Calculated properties

Formula & Space group & Theory & Remark & Formation energy from the elements [eV per atom] & measured \\
\hline
tetragonal Sr$_4$SbTe$_2$Cl & I4/mmm, No. 139 & LDA & - & -1.7 & - \\
triclinic PtGe$_3$S$_4$Se$_2$Te$_2$ & P1, No. 1 & HSE06+D3(BJ) & - & -0.3 & - \\
tetragonal Ti$_2$LaSrO$_6$ & I$\bar{4}$2m, No. 121 & PBEsol & - & -3.3 & - \\
L11 CuAu & - & OFR2 & doubtful: it includes the strain energy of another functional's geometry & 0.0 & CuAu (phase not stated): formation enthalpy -0.0967 eV/atom (298.15 K) \\
rhombohedral PbHfAlNaO$_6$ & R3, No. 146 & PBEsol & - & -2.3 & - \\
monoclinic Sc$_6$Se$_3$TeO$_2$ & C2/m, No. 12 & r2SCAN & - & -1.9 & - \\
tetragonal InAg$_2$Sm & I4/mmm, No. 139 & r2SCAN & - & -0.3 & - \\
MnC2N2SeS & Cm & rVV10 & not the ground state & 0.1 & - \\
rhombohedral Pb$_2$CGe & R3m, No. 160 & mBEEF & doubtful: it includes the strain energy of another functional's geometry & 0.9 & - \\
tetragonal Ru$_3$Ti$_2$Nb & P4/mmm, No. 123 & PBEsol & - & -0.6 & - \\
Fr2PdPtH4 & Amm2 & HSE06 & - & -0.4 & - \\
orthorhombic Sn$_4$SrSe$_5$ & Immm, No. 71 & PET-MAD-S 1.6 (machine-learned potential) & - & -0.8 & - \\
monoclinic ordered HgGa$_{0.5}$Al$_{0.5}$ & C2/m, No. 12 & r2SCAN & - & 0.2 & - \\
tetragonal PdRuLa$_2$ & P4/mmm, No. 123 & r2SCAN & - & -0.5 & - \\
orthorhombic SnAgSb$_2$ & Cmmm, No. 65 & PET-MAD-S 1.6 (machine-learned potential) & - & 0.1 & - \\
orthorhombic ZnPt$_5$ & Cmmm, No. 65 & r2SCAN+SOC & doubtful: it includes the strain energy of another functional's geometry & -0.2 & - \\